Computed values

crystal  symmetry  method  formation energy [eV per atom]
strontium hafnium lead oxide Sr2HfPbO6  Pmm2, No. 25  MACE-MPA-0 (machine-learned potential)  -2.6